First-principles data

Li4Pt9H27 in P6/mmm, No. 191 / r²SCAN / Bader charge of H: -0.14 e